## Ba3Cu4P4 (space group P-3m1), neutral B interstitial, 33-atom cell, from the pure elements
DFT (LDA) results
remark: doubtful: it includes the strain energy of another functional's geometry
E_f: -0.06 eV